Q: What does B2GP-PLYP-D3(BJ)//ωB97X-D3(BJ) give for gas-phase CF₃⁺ formation via e⁻ + In(CF₃)₃ → In(CF₃)₂ + CF₃⁺ + 2e⁻ (remark: not checked against measurements)?
A: The 0 K thermochemical threshold energy is 11.45 eV.

Q: What does B2GP-PLYP-D3(BJ)//ωB97X-D3(BJ) give for the gas-phase ion-pair formation e⁻ + Rh(allyl)(CO) → Rh(CO)⁻ + allyl⁺ + e⁻ (remark: not checked against measurements)?
A: The 0 K thermochemical threshold energy is 9.46 eV.

Task: estimate the ωB97M-V//ωB97X-D3(BJ) result for the gas-phase dissociative electron attachment e⁻ + SiPhF2 → SiPhF + F⁻ (remark: not checked against measurements).
Answer: 0 K thermochemical threshold energy 1.54 eV

Q: What does B2GP-PLYP-D3(BJ)//ωB97X-D3(BJ) give for the gas-phase dissociative ionization e⁻ + RhCp(CO)(PMe3) → Rh(CO)(PMe3)⁺ + Cp + 2 e⁻ (remark: not checked against measurements)?
A: The 0 K thermochemical threshold energy is 10.20 eV.

Task: estimate the ωB97M-V//ωB97X-D3(BJ) result for the gas-phase dissociative electron attachment e⁻ + Ru(allyl)I(CO)3 → Ru(allyl)(CO)3 + I⁻ (remark: not checked against measurements).
Answer: 0 K thermochemical threshold energy -0.53 eV

Task: estimate the ωB97M-V//ωB97X-D3(BJ) result for the gas-phase dissociative ionization e⁻ + SnCl3(StBu) → SnCl2(StBu) + Cl⁺ + 2 e⁻ (remark: not checked against measurements).
Answer: 0 K thermochemical threshold energy 16.61 eV

Task: estimate the CCSD(T)//ωB97X-D3(BJ) result for the ionizing collision of an electron with a free RhBr molecule yielding Rh + Br⁺ + 2e (remark: not checked against measurements; includes a large, rough spin-orbit shift; a ground state's spin is unsure; an atom's spin-orbit lowering may be too small).
Answer: 0 K thermochemical threshold energy 14.70 eV

Q: What does r2SCAN-D4//ωB97X-D3(BJ) give for the electron-attachment-induced cleavage of vapor-phase AlH₂Br into neutral AlH₂ and the atomic bromine anion (remark: not checked against measurements)?
A: The 0 K thermochemical threshold energy is 1.05 eV.

Q: What does ωB97M-V//ωB97X-D3(BJ) give for the gas-phase electron-impact dissociative ionization e + Mo(CO)₂(NO) → Mo(CO)₂⁺ + NO + 2e (remark: not checked against measurements; unsure, as CCSD(T) disagrees)?
A: The 0 K thermochemical threshold energy is 9.07 eV.

Q: What does B2GP-PLYP-D3(BJ)//ωB97X-D3(BJ) give for the gas-phase dissociative ionization e⁻ + Rh(acac) → Rh⁺ + acac + 2 e⁻ (acac: acetylacetonato) (remark: not checked against measurements; a ground state's spin is unsure; an atom's spin-orbit lowering may be too small)?
A: The 0 K thermochemical threshold energy is 10.72 eV.

Q: What does PBE0-D3(BJ)//ωB97X-D3(BJ) give for the gas-phase dissociative electron attachment e⁻ + Te(tBu) → Te + tBu⁻ (remark: not checked against measurements)?
A: The 0 K thermochemical threshold energy is 2.19 eV.

Q: What does B2GP-PLYP-D3(BJ)//ωB97X-D3(BJ) give for dissociative electron attachment to gas-phase WF₂(OH) yielding WF(OH)⁻ + F (remark: not checked against measurements; a ground state's spin is unsure)?
A: The 0 K thermochemical threshold energy is 4.57 eV.